First-principles data

Formula & Symmetry & System & Method & Remark & Result \\
\hline
dicalcium nitride (Ca2N) & No. 166 & C substituting for N (CN), substituted fraction x = 1/16 & HSE06 & - & density of states within about 0.4 eV of the Fermi level 0.235 states/eV per atom \\
KMnCl3 & P4/mbm & (100) surface, 3.4 Å film & HSE06 & not the ground state & mean distance to the nearest neighbour 2.542 Å; distance between the film's outermost nuclei 2.237 Å; shortest distance between two atoms 2.325 Å \\
mercury sulfide (HgS) & No. 136 & neutral antisite S on the Hg sublattice (SHg), 32-atom supercell, Hg-rich conditions & LDA & doubtful: it includes the strain energy of another functional's geometry & formation energy 2.41 eV \\
magnesium orthogermanate (Mg2GeO4) & No. 55 & (010) slab, 18.0 Å slab & r2SCAN & - & ionization energy 6.72 eV \\
Cu2In2Sb & C2/m & - & r2SCAN & - & density of states within about 0.2 eV of the Fermi level 0.321 states/eV per atom \\
barium ruthenate (BaRuO3) & No. 186 & F substituting for O (FO), 8.33% F doping & r2SCAN+SOC & doubtful: the cells may differ in a second way, such as a distortion that only some of them made, so their differences needn't come from the stated change & density of states within about 0.4 eV of the Fermi level 0.499 states/eV per atom \\
In2B3N5 & No. 8 & neutral N monovacancy (VN) (site 4 of 5), 30 atoms per supercell & HSE06 & - & calculated widest gap near the Fermi level 0.597 eV; calculated gap between filled and empty levels 0.000 eV \\
UCrC2 & Pnma & - & r2SCAN+rVV10 & - & density of states within about 0.4 eV of the Fermi level 0.927 states/eV per atom \\